Computed values

Compound; Symmetry; Theory; Result
PdRh₃Sr₂As₄; P-4m2; DFT (r2SCAN); "number of electrons in occupied 4d states per Rh atom 8.4; mean energy of the filled rhodium 4d states measured from the Fermi level -2.68 eV; number of electrons in occupied 4d states per Pd atom 9.3; mean energy of the filled palladium 4d states measured from the Fermi level -3.44 eV; number of electrons in occupied 4s states per As atom 1.7; mean energy of the filled arsenic 4s states measured from the Fermi level -11.69 eV"
RuLa₂; Pnma; DFT (r2SCAN); "number of electrons in occupied 5d states per La atom 2.2; mean energy of the filled lanthanum 5d states measured from the Fermi level -1.74 eV; number of electrons in occupied 4f states per La atom 0.2; mean energy of the filled lanthanum 4f states measured from the Fermi level -1.77 eV; number of electrons in occupied 4d states per Ru atom 7.3; mean energy of the filled ruthenium 4d states measured from the Fermi level -2.02 eV"